According to r²SCAN, MnSnF₆ [P1̄] (remark: not the ground state) has a wavenumber of the lowest-lying optical phonon at the Brillouin zone centre (negative if imaginary) of 102.6 cm⁻¹.
According to RPA@r2SCAN, WMoSiN [Pmm2] has an enthalpy of formation of -0.07 eV/atom.
At the GGA-PBEsol level, Zr₂VAl₃ [R3̄m] (+1.2% uniaxial strain along [0001]) shows a mean atomic volume of 17.4 Å3/atom.
At the GGA-PBEsol level, CoGaSn [F-43m] shows an elastic stiffness c44 of 45.10 GPa, an orientationally averaged unscreened plasma frequency of 6.333 eV, a ρ_0λ averaged over transport directions of 7.875 10⁻¹⁶ Ω m², an isotropic Poisson ratio (VRH) of 0.332, a polycrystalline longitudinal elastic wave velocity v_l of 4.713 km s⁻¹ and a polycrystalline transverse sound velocity of 2.363 km s⁻¹.
At the GW (G0W0@r2SCAN) level, NaHS [I4/m] (+2.4% biaxial strain in the (001) plane, other dimensions held) shows a calculated bandgap of 5.02 eV.
According to LDA, Zn₅S₃Te₂ [I4̄m2] has a hole effective mass m_h* harmonically averaged over directions of 0.268 m0.
According to HSE, MoN₂ [P6̄m2] (-2% biaxial strain in the (0001) plane) has a calculated lowest direct band-gap energy E_dir of 1.836 eV.
At the RPA@r2SCAN level, Ta₂GaC [R3m] shows an enthalpy of formation of -0.60 eV/atom.
According to GGA-PBEsol, AlNbO₄ [Cmmm] has a hole effective mass m_h* harmonically averaged over directions of 1.651 m0, an arithmetic mean of the Voigt and Reuss shear moduli of 118.7 GPa, a Young's modulus (Voigt–Reuss–Hill average) of 301.9 GPa, a relative energy E_rel (reference: I4̄m2 structure) of -16.29 meV atom⁻¹ and an isotropic Poisson ratio (VRH) of 0.272.
At the LAK level, Mn₂N [P6₃/mmc] (at 6 GPa) shows a D(E) averaged from about 0.2 eV below to about 0.2 eV above E_F of 0.854 states/eV per atom.
According to HSE, Na4BrCl3 [Pm-3m] (remark: doubtful: it includes the strain energy of another functional's geometry) has an excess enthalpy over a mechanical mixture of Fm3̄m NaBr and Fm3̄m NaCl of 9.110 meV atom⁻¹.
According to LDA, ScZrAl4 [F-43m] has a D(E) averaged from about 0.2 eV below to about 0.2 eV above E_F of 0.395 states/eV per atom.
According to r2SCAN+D3(BJ), Ti₂PtS₃Se₃ [P3m1] (remark: without LO-TO splitting) has a highest phonon wavenumber at q = 0 (without LO–TO splitting) of 358 cm⁻¹.
According to PET-OMAD-S (machine-learned potential), InGa₂NAs₂ [Imm2] (remark: without LO-TO splitting) has a highest phonon wavenumber at q = 0 (without LO–TO splitting) of 438 cm⁻¹.
According to HSE, BaAgAuSiSe₄ [C2] has a calculated bandgap of 1.43 eV.
According to HSE, Zr₃TiN [Pm3̄m] (remark: without LO-TO splitting) has a highest phonon wavenumber at q = 0 (without LO–TO splitting) of 523 cm⁻¹.